- free pair of neutral beryllium and bismuth atoms, lowest electronic state found, relative to the separate atoms: scalar-relativistic PBE0 (remark: not checked against measurements; lacks spin-orbit coupling, which matters here) pair interaction energy at an interatomic distance of 0.8 Å 129.2 eV, pair interaction energy at an interatomic distance of 0.9 Å 82.49 eV, pair interaction energy at an interatomic distance of 1 Å 54.02 eV, pair interaction energy at an interatomic distance of 1.1 Å 36.14 eV, pair interaction energy at an interatomic distance of 1.2 Å 24.50 eV, pair interaction energy at an interatomic distance of 1.3 Å 16.70 eV
- *AlH(CH3)Br → *AlHBr + *CH3 on the Al-terminated (110) facet of Al3Ta: rev-vdW-DF2 d(Al–C) at the transition state for the bond being cleaved 2.70 Å, rigid-slab imaginary frequency at the first-order saddle point, given as a positive number 14 1/cm, net QTAIM charge on the adsorbate in the transition state -0.96 e, ZPE correction to the forward barrier -0.03 eV
- amorphous SiO2 with 4.1×10¹⁴ OH/cm², reaction O-H* + Ru(tmm)(CO)3 → O-Ru(CO)3(tmm·H)* (Ru(tmm)(CO)3 = tricarbonyl(trimethylenemethane)ruthenium) at a full inhibitor layer of (dimethylamino)trimethylsilane (bound by SiMe3(NMe2) + H* → SiC3H9* + C2H7N; 2.8 per nm²), 1.45 nm² cell, gas at 10 Pa: transition-state theory on r2SCAN+rVV10 (remark: not checked against measurements; an unconfirmed saddle; one patch of a glass that a learned potential made; the slab has a lower form; with estimated vibrations) Arrhenius activation energy at 250 °C, relative to the adsorbed state 2.79 eV, log10 of the forward prefactor in s⁻¹ at 250 °C, with the adsorbed state as the initial state 11.9, log k (base 10, k in s⁻¹) for the surface reaction from the adsorbed state at 250 °C -14.9, log10(k_rev/s⁻¹) at 250 °C 5.3, log₁₀ of the forward reaction rate per surface site (s⁻¹) at 250 °C, back reaction ignored -24.3
- dissociation of gas-phase MoF⁺ into Mo⁺ and F: ωB97M-V//ωB97X-D3(BJ) (remark: not checked against measurements) reaction energy for dissociation at 0 K 3.91 eV
- LaPd2Ga3 in P6/mmm, hexagonal, r2SCAN structure: PBEsol + Boltzmann transport with a constant relaxation time (remark: the same calculation in r2SCAN missed its lab check on Hall coefficients for a constant mean free path) ordinary Hall coefficient R0 at 295 K in a weak field parallel to a (negative for electron-like carriers) 0.944 ×10⁻¹⁰ m³/C, ordinary weak-field Hall coefficient at 295 K with the field along the c axis (negative for electron-like carriers) 0.294 ×10⁻¹⁰ m³/C, 295 K ordinary Hall coeff. (low field, avg. over directions, − for electrons, + for holes) 0.727 ×10⁻¹⁰ m³/C
- parallel bilayer of GaSe-type AlS on H-MoTe2 in AbA BccB stacking, sites lettered from the bottom, anions in capitals, strained to a common lattice: HSE06 on r2SCAN+rVV10 geometries (remark: not checked against measurements) VBM at K relative to the vacuum level above -5.163 eV, projected weight of the highest-energy valence band state on layer 1 from the bottom 100 %, projected weight of the highest-energy valence band state on layer 2 from the bottom 0.00 %, M-valley conduction band edge Ec relative to the vacuum level on the upper side -3.962 eV, fraction of the CBM probability density in layer 1 from the bottom 2 %, fraction of the CBM probability density in layer 2 from the bottom 98 %
- Cu adatom on Al-terminated θ-CuAl2(211), ideal cut, lowest-energy termination: PBEsol + transition-state theory with r2SCAN vibrations (remark: the same calculation in r2SCAN missed its lab check on pure metals' adatoms; a lower path may exist; this ideal face wouldn't be stable in equilibrium) log10 D_defect (cm²/s) at 300 °C, ∥ [-111] -9.6
- chlorine-covered silicon (111) surface, reaction H(g) + Cl* → HCl(g) (abstraction by a radical) at a surface Si atom, 1.15 nm² cell: HSE06-D3(BJ)//r2SCAN+rVV10 with a ωB97M-V cluster correction (remark: not checked against measurements) E_ads of the unreacted molecule (negative = bound) 0.01 eV, energy of reaction between isolated reactants and isolated products -0.33 eV, reaction energy from separated reactants to adsorbed products, before desorption -0.59 eV, energy required to desorb the gaseous product 0.27 eV